The (31-1) surface of GdNi2B2 (C2/c) was studied in r2SCAN meta-GGA, where its E_vac − EF equals 3.91 eV. The (0001) surface of nickel niobium sulfide NiNb4S8 (No. 194) was studied in r2SCAN+rVV10, where its E_vac − EF equals 5.20 eV. Within r2SCAN meta-GGA, CrB-type NbB(010) surface is found to have an E_vac − EF of 3.92 eV. As measured, NbB (Cmcm) has a work function of 3.58 eV (extrapolated to 0 K from linear high-temperature dependence). Within r2SCAN meta-GGA, the (10-12) surface of scandium zirconium nitride ScZr2N3 (No. 164) is found to have an E_vac − EF of 2.02 eV. antiperovskite CuCo3N(111) surface was studied in r2SCAN meta-GGA, where its E_vac − EF equals 5.29 eV. The (010) surface of Ti3C2N (Immm) was studied in r2SCAN meta-GGA, where its E_vac − EF equals 3.69 eV. Within r2SCAN meta-GGA, the (10-14) surface of Ti-Nb-Sn compound Ti3Nb3Sn2 (No. 155) is found to have an E_vac − EF of 3.85 eV. Within r2SCAN meta-GGA, the (101) surface of Sr-Pd-In compound SrPd2In (No. 62) is found to have an E_vac − EF of 2.62 eV. The (013) surface of cobalt germanide Co2Ge (No. 62) was studied in r2SCAN meta-GGA, where its E_vac − EF equals 4.67 eV. The (013) surface of rubidium gold selenide Rb6Au2Se (No. 71) was studied in r2SCAN+rVV10, where its E_vac − EF equals 1.86 eV. The (114) surface of sodium palladium silicide NaPd5Si2 (No. 139) was studied in r2SCAN meta-GGA, where its E_vac − EF equals 4.35 eV. Within r2SCAN meta-GGA, the (101) surface of PdPt3 (I4/mmm) is found to have an E_vac − EF of 5.17 eV. Within r2SCAN meta-GGA, the (112) surface of cerium palladium gallium silicide CePd2GaSi (No. 129) is found to have an E_vac − EF of 3.79 eV. Within r2SCAN meta-GGA, the (10-10) surface of Zr5Al3N (P63/mcm) is found to have an E_vac − EF of 4.54 eV. The (103) surface of Ti-Pd-Zn compound Ti4PdZn (No. 123) was studied in r2SCAN meta-GGA, where its E_vac − EF equals 4.28 eV. Within r2SCAN meta-GGA, the (01-12) surface of Mn6Fe7 (R-3m) is found to have an E_vac − EF of 4.18 eV. Within r2SCAN meta-GGA, the (112) surface of hafnium tantalum boride HfTa2B4 (No. 71) is found to have an E_vac − EF of 4.26 eV. The (102) surface of Ti-Mn-Pt compound TiMnPt2 (No. 139) was studied in r2SCAN meta-GGA, where its E_vac − EF equals 3.85 eV. The (40-1) surface of vanadium telluride V5Te4 (No. 12) was studied in r2SCAN meta-GGA, where its E_vac − EF equals 4.06 eV. The (110) surface of ScCu2 (I4/mmm) was studied in r2SCAN meta-GGA, where its E_vac − EF equals 3.94 eV. Within r2SCAN meta-GGA, the (110) surface of barium indium oxide BaInO3 (No. 221) is found to have an E_vac − EF of 5.81 eV. Within r2SCAN meta-GGA, hexagonal CuS(11-20) surface is found to have an E_vac − EF of 5.46 eV. The (105) surface of strontium palladium arsenide SrPd2As2 (No. 139) was studied in r2SCAN meta-GGA, where its E_vac − EF equals 3.31 eV. CsCl-type BeTi(111) surface was studied in r2SCAN meta-GGA, where its E_vac − EF equals 3.93 eV. The (201) surface of Th-Co-Ni compound ThCo2Ni3 (No. 65) was studied in r2SCAN meta-GGA, where its E_vac − EF equals 3.98 eV. The (0001) surface of Sc-Ru-Pb compound Sc5Ru4Pb (No. 166) was studied in r2SCAN meta-GGA, where its E_vac − EF equals 4.18 eV. Within r2SCAN meta-GGA, the (332) surface of Re-Be compound Re2Be (No. 140) is found to have an E_vac − EF of 4.83 eV. Within r2SCAN meta-GGA, the (111) surface of Th-Pd compound ThPd3 (No. 221) is found to have an E_vac − EF of 3.84 eV. Within r2SCAN meta-GGA, the (001) surface of Hf-Ni-Ga compound Hf4NiGa (No. 124) is found to have an E_vac − EF of 4.23 eV. The (101) surface of Sc5O7 (C2/m) was studied in r2SCAN meta-GGA, where its E_vac − EF equals 2.69 eV. The (010) surface of Tm-Ni-In compound Tm2Ni3In5 (No. 36) (spin-paired calculation) was studied in r2SCAN meta-GGA, where its E_vac − EF equals 4.21 eV. The (10-10) surface of Zr-Sn compound Zr5Sn3 (No. 193) was studied in r2SCAN meta-GGA, where its E_vac − EF equals 4.31 eV.